First-principles data

Task: estimate the PBE+D3(BJ) result for Ba1 Ca5 Li1 N2 Na1 (space group Amm2, No. 38) (remark: doubtful: it includes the strain energy of another functional's geometry).
Answer: enthalpy of mixing ΔH<sub>mix</sub> from the P-6m2 end members NaLiBa<sub>6</sub>N<sub>2</sub> and NaLiCa<sub>6</sub>N<sub>2</sub> 14.64 meV atom⁻¹